{"compound": "TiNbN2", "space_group": "P4/mmm", "system": "-1.5% biaxial strain in the (001) plane", "method": "PET-MAD-S 1.6 (machine-learned potential)", "elastic strain energy [meV per atom]": 9.610, "half-trace of the in-plane stress tensor (compression negative) [GPa]": -10.48}
{"compound": "ZrNbN2", "space_group": "I41/amd", "system": "+3% biaxial strain in the (001) plane", "method": "r²SCAN", "remark": "doubtful: it includes the strain energy of another functional's geometry", "elastic strain energy [meV per atom]": -8.204}
{"compound": "Nb2WMo2", "space_group": "R-3m", "system": "-3% biaxial strain in the (0001) plane, other dimensions held", "method": "PET-OMAD-S (machine-learned potential)", "elastic strain energy [meV per atom]": 47.31, "half-trace of the in-plane stress tensor (compression negative) [GPa]": -16.73}
{"compound": "NbNi₉Ga₂", "space_group": "#123", "system": "+2% biaxial strain in the (001) plane", "method": "PET-OMat-S (machine-learned potential)", "elastic strain energy [meV per atom]": 6.489, "half-trace of the in-plane stress tensor (compression negative) [GPa]": 4.197}
{"compound": "KNbO3", "space_group": "Pm-3m", "system": "-2% biaxial strain in the (001) plane", "method": "MACE-MPA-0 (machine-learned potential)", "elastic strain energy [meV per atom]": 13.53, "half-trace of the in-plane stress tensor (compression negative) [GPa]": -8.532}
{"compound": "wurtzite GaAs", "space_group": "#186", "system": "+1.5% biaxial strain in the (0001) plane, other dimensions held", "method": "RPBE", "elastic strain energy [meV per atom]": 4.186, "half-trace of the in-plane stress tensor (compression negative) [GPa]": 1.952}
{"compound": "Y3GeN3O2", "space_group": "Fmm2", "system": "+1.5% biaxial strain in the (001) plane, other dimensions held", "method": "CHGNet 0.3.0 (machine-learned potential)", "elastic strain energy [meV per atom]": 4.850, "half-trace of the in-plane stress tensor (compression negative) [GPa]": 3.789}
{"compound": "BiSbSe₃", "system": "two-dimensional structure, +1.2% biaxial strain in its plane", "method": "WC", "remark": "doubtful: it includes the strain energy of another functional's geometry", "elastic strain energy [meV per atom]": 2.030}
{"compound": "baddeleyite (ZrO₂)", "system": "+2% uniaxial strain along [010]", "method": "GGA-PBEsol", "elastic strain energy [meV per atom]": 3.514, "tension-positive uniaxial stress [GPa]": 5.108}
{"compound": "MoPb₂", "space_group": "#181", "system": "-2.25% uniaxial strain along [1-100], other dimensions held", "method": "EAM (force field)", "elastic strain energy [meV per atom]": 5.908, "tension-positive uniaxial stress [GPa]": -3.396}
{"compound": "Na2In2GeS6", "space_group": "Cc", "system": "+1.5% uniaxial strain along [100]", "method": "PET-OMAD-S (machine-learned potential)", "elastic strain energy [meV per atom]": 0.213, "tension-positive uniaxial stress [GPa]": 0.222}
{"compound": "CsCl-type CuZr", "system": "+1% uniaxial strain along [110]", "method": "PET-OMat-S (machine-learned potential)", "elastic strain energy [meV per atom]": 0.354, "tension-positive uniaxial stress [GPa]": 0.637}
{"compound": "VSnS₄", "space_group": "#156", "system": "-0.75% biaxial strain in the (0001) plane", "method": "PET-OMat-S+D3(BJ) (machine-learned potential)", "elastic strain energy [meV per atom]": 1.003, "half-trace of the in-plane stress tensor (compression negative) [GPa]": -1.079}
{"compound": "InGaZnO₄", "space_group": "#160", "system": "-3.6% uniaxial strain along [0001]", "method": "PET-OMAD-S+D3(BJ) (machine-learned potential)", "elastic strain energy [meV per atom]": 8.395, "tension-positive uniaxial stress [GPa]": -6.327}
{"compound": "SrTiO3", "space_group": "Amm2", "system": "+2% biaxial strain in the (010) plane, other dimensions held", "method": "GGA-PBE", "elastic strain energy [meV per atom]": 9.056, "half-trace of the in-plane stress tensor (compression negative) [GPa]": 5.808}
{"compound": "Hf3ZrO8", "space_group": "P-42m", "system": "+1% uniaxial strain along [001]", "method": "PET-MAD-S 1.6 (machine-learned potential)", "elastic strain energy [meV per atom]": 1.064, "tension-positive uniaxial stress [GPa]": 2.952}
{"compound": "FePtPdNi", "space_group": "#47", "system": "-1.2% biaxial strain in the (010) plane", "method": "SevenNet-0 (machine-learned potential)", "elastic strain energy [meV per atom]": 1.590, "half-trace of the in-plane stress tensor (compression negative) [GPa]": -1.603}
{"compound": "Cd₅Hg₃Te₈", "space_group": "#6", "system": "-1.5% biaxial strain in the (010) plane", "method": "LDA", "elastic strain energy [meV per atom]": 3.137, "half-trace of the in-plane stress tensor (compression negative) [GPa]": -0.930}
{"compound": "ScGaAl₂P₄", "space_group": "#123", "system": "+3% biaxial strain in the (001) plane", "method": "r²SCAN", "remark": "doubtful", "elastic strain energy [meV per atom]": 17.55}
{"compound": "ScCoSi", "space_group": "#62", "system": "-1.5% uniaxial strain along [100]", "method": "MACE-MPA-0 (machine-learned potential)", "elastic strain energy [meV per atom]": 1.836, "tension-positive uniaxial stress [GPa]": -2.694}
{"compound": "RuIr₃O₈", "space_group": "#148", "system": "-0.8% biaxial strain in the (0001) plane", "method": "MACE-MPA-0 (machine-learned potential)", "elastic strain energy [meV per atom]": 1.878, "half-trace of the in-plane stress tensor (compression negative) [GPa]": -3.752}
{"compound": "GeSi₅N₈", "space_group": "#82", "system": "-0.8% biaxial strain in the (001) plane", "method": "PET-OMat-S+D3(BJ) (machine-learned potential)", "elastic strain energy [meV per atom]": 1.430, "half-trace of the in-plane stress tensor (compression negative) [GPa]": -2.890}
{"compound": "MnZn3", "space_group": "P4/mmm", "system": "+0.75% biaxial strain in the (100) plane", "method": "PET-OMat-S (machine-learned potential)", "remark": "doubtful", "elastic strain energy [meV per atom]": 0.726, "half-trace of the in-plane stress tensor (compression negative) [GPa]": 1.210}
{"compound": "InGaPAs", "space_group": "#160", "system": "+1.5% biaxial strain in the (0001) plane, other dimensions held", "method": "GGA-PBE", "elastic strain energy [meV per atom]": 4.758, "half-trace of the in-plane stress tensor (compression negative) [GPa]": 2.039}
{"compound": "CdHg₂S₃", "space_group": "#8", "system": "-1% biaxial strain in the (100) plane", "method": "PET-MAD-S 1.6+D3(BJ) (machine-learned potential)", "elastic strain energy [meV per atom]": 1.328, "half-trace of the in-plane stress tensor (compression negative) [GPa]": -0.792}
{"compound": "Fe₂CoCu", "space_group": "#10", "system": "+1.2% biaxial strain in the (001) plane", "method": "EAM (force field)", "elastic strain energy [meV per atom]": 2.822, "half-trace of the in-plane stress tensor (compression negative) [GPa]": 3.118}
{"compound": "spinel ZnCr₂O₄", "system": "-1.2% biaxial strain in the (001) plane", "method": "MACE-MPA-0 (machine-learned potential)", "remark": "not the ground state", "elastic strain energy [meV per atom]": 2.069, "half-trace of the in-plane stress tensor (compression negative) [GPa]": -2.550}
{"compound": "rock-salt ZnO", "space_group": "Fm-3m", "system": "-0.8% biaxial strain in the (001) plane", "method": "rigid-ion Morse (force field)", "elastic strain energy [meV per atom]": 1.342, "half-trace of the in-plane stress tensor (compression negative) [GPa]": -3.037}
{"compound": "In₅Ga₃Te₈", "space_group": "#5", "system": "+1.6% biaxial strain in the (100) plane, other dimensions held", "method": "PET-OMAD-S (machine-learned potential)", "elastic strain energy [meV per atom]": 2.838, "half-trace of the in-plane stress tensor (compression negative) [GPa]": 0.913}
{"compound": "InGa₃AlSb₅", "space_group": "#44", "system": "-1.2% biaxial strain in the (001) plane", "method": "MACE-MPA-0 (machine-learned potential)", "elastic strain energy [meV per atom]": 1.750, "half-trace of the in-plane stress tensor (compression negative) [GPa]": -0.760}
{"compound": "TiWO₅", "space_group": "#38", "system": "+4.5% uniaxial strain along [001]", "method": "GGA-PBE", "elastic strain energy [meV per atom]": 13.86, "tension-positive uniaxial stress [GPa]": 6.816}
{"compound": "In3GaS6", "space_group": "R3", "system": "-0.75% uniaxial strain along [11-20]", "method": "GGA-PBE", "elastic strain energy [meV per atom]": 0.297, "tension-positive uniaxial stress [GPa]": -0.543}